First-principles data

Q: What does B2GP-PLYP-D3(BJ)//ωB97X-D3(BJ) give for the gas-phase dissociation Ge2H4 → GeH2GeH + H (parent molecule: digermene) (remark: not checked against measurements)?
A: The D_0 is 2.80 eV.

Q: What does optB88-vdW//rev-vdW-DF2 give for Al(acac)Cl adsorbed on Al/Sc-terminated Al3Sc(111) (acac: acetylacetonate) (remark: the same calculation in rev-vdW-DF2 missed its lab check; some starts fell apart, so it may be short-lived)?
A: The formation energy (reference states: Al(s), CH4(g), H2O(g), HCl(g), H2(g)) is 0.75 eV.

Task: estimate the PBEsol ΔSCF on r²SCAN geometries result for an oxygen self-interstitial neighboring an oxygen self-interstitial in beta-gallium sesquioxide [C2/m, no. 12] (charge +2, on the O site with 3 Ga at 1.84 to 1.94 Å, atom: Ga with 4 O at 1.79 to 2.08 Å, 2.6 Å from the defect) (remark: such values missed their lab check, which had only other elements).
Answer: Ga 2p core-level shift relative to the same site in the perfect crystal 1.30 eV and Ga 2p core-level binding energy shift relative to the average over Ga sites in the perfect crystal 1.37 eV

Q: What does LAK on r²SCAN geometries give for an O atom (bonded to 3 In and 1 Ga; 3.59 Å from the defect) at interstitial H (charge -1; as a hydroxyl; nearest metals Ga at 2.7 Å, In at 2.8 Å, In at 2.8 Å, Zn at 2.9 Å and In at 2.9 Å) in InGaZnO4 in the amorphous phase (remark: such values missed their lab check; a learned potential made the glass; it may ionize in a larger cell; metals trap two of the electrons, and in HSE06 such forms are almost never as stable as charge +1)?
A: The oxygen-17 quadrupolar coupling C_Q is -2.08 MHz.

Q: What does RPBE//rev-vdW-DF2 give for O2/Rh(211) (remark: the same calculation in rev-vdW-DF2 missed its lab check on binding energies; some starts fell apart, so it may be short-lived)?
A: The ΔG_ads (harmonic approximation, 200 °C, 10 Pa) is -0.43 eV, the ΔG_ads (harmonic approximation, 300 °C, 10 Pa) is -0.19 eV and the ΔG_ads (harmonic approximation, 400 °C, 10 Pa) is 0.06 eV.

Q: What does harmonic transition-state theory on optB88-vdW//rev-vdW-DF2 give for the reaction Ti(N(CH3)2)2(Cp)* → Ti(N(CH3)2)2* + (Cp)* on Si-terminated C49-TiSi2(021) (axes a < c < b) (remark: the same calculation in rev-vdW-DF2 missed its lab check on barriers; only an estimate, as no saddle converged)?
A: The log10(k1/s⁻¹), forward step, T = 200 °C is 0.0, the log10(k1/s⁻¹), forward step, T = 300 °C is 2.3, the log10(k1/s⁻¹), forward step, T = 400 °C is 3.9 and the log10 of the backward rate constant in site⁻¹ s⁻¹ at 300 °C and unit coverages is 2.6.

Task: estimate the r²SCAN with semicore states result for a Zn atom (bonded to 4 O at 1.92 to 2.02 Å) in a-In–Ga–Zn–O with cation ratio In:Ga:Zn = 3:1:2 (defect-free, quenched sample 2) (remark: such values missed their lab check; a learned potential made the glass).
Answer: C_Q (e²qQ/h) of ⁶⁷Zn 11.0 MHz

Task: estimate the RPBE//r²SCAN+rVV10 result for the reaction N-AlMeCl* + H → N-AlCl(CH2)* + H2 (hydrogen abstraction by a radical; following N-H* + AlMe2Cl → N-AlMeCl* + CH4; the grafted Al is bonded to one N and one NH2 of the surface) on AlN(10-10), with one NH2 on each top Al and one H on each top N (0.93 nm² cell) (remark: not checked against measurements).
Answer: transition-state energy above the adsorbed reactants 0.11 eV, E(TS) − E(separated reactants) 0.21 eV, Ea,rev (from adsorbed products) 0.45 eV and overall Ea (max. rise from any state to a later state, incl. desorption) 0.21 eV

Task: estimate the DFT-LDA result for In/Ta co-doped tetragonal ZrO2 (P42/nmc) with 3.12% In and 3.12% Ta on the cation sites (stress-free, one quasi-random Zr30InTaO64 cell) (remark: not checked against measurements).
Answer: one third of the trace of the optical dielectric tensor 5.59

Q: What does RPBE//rev-vdW-DF2 give for amidine formation on Ru(0001) via Me-amd(ad) + N2H4(ad) → HMe-amd(ad) + NH2NH(ad) (HMe-amd: N,N'-dimethylacetamidine, Me-amd: N,N'-dimethylacetamidinate) (remark: not checked against measurements)?
A: The reaction energy with each species adsorbed separately is -0.19 eV.

Q: What does r2SCAN meta-GGA give for a Zn atom (bonded to 4 O at 1.95 to 2.08 Å) in amorphous In-Ga-Zn oxide (In:Ga:Zn = 2:1:1) (defect-free, quenched sample 6) (remark: such values missed their lab check; a learned potential made the glass)?
A: The C_Q (e²qQ/h) of ⁶⁷Zn is 49.0 MHz and the EFG asymmetry parameter η is 0.06.

Q: What does r²SCAN+rVV10 give for H2S adsorbed on bare amorphous HfO2 (coverage 0.84 per nm², intact) (remark: not checked against measurements; one small patch, and a learned potential made the glass; at best metastable, as a reacted form is lower in r2SCAN+rVV10)?
A: The E_slab+ads − E_slab − E_ads,free is -1.12 eV.